Simulation summary

| Crystal | System | Method | Remark | Result |
|---|---|---|---|---|
| free-standing HfO2 slab (parent phase: polar orthorhombic Pca21, orientation: (001), cation layers: 6) | polar axis c, 1×2 cell, with 1 × (F⁻ added on the positive face and O replaced by F on the negative face) per 52 Å² cell | PBEsol on r2SCAN+rVV10 geometries | not checked against measurements | bulk energy of the parent phase with respect to monoclinic P21/c bulk 60.0 meV per cation; vacuum level offset ΔE_vac (positive polar face minus negative polar face) -0.24 eV |
| free-standing ZrO2 slab (parent phase: polar orthorhombic Pca21, orientation: (011), cation layers: 8) | polar axis c, bare, faces named by its polarization as cut | PBEsol on r2SCAN+rVV10 geometries | not checked against measurements | bulk energy of the parent phase with respect to monoclinic P21/c bulk 52.3 meV per cation |
| free-standing Hf0.5Zr0.5O2 slab (parent phase: polar orthorhombic Pca21, orientation: (111), cation layers: 5) | polar axis c, Hf and Zr in alternate planes, with 2 × (O replaced by NH) on each face per 45 Å² cell | one-shot HSE06 on r2SCAN+rVV10 orbitals and geometries | not checked against measurements | bulk energy of the parent phase with respect to monoclinic P21/c bulk 66.1 meV per cation |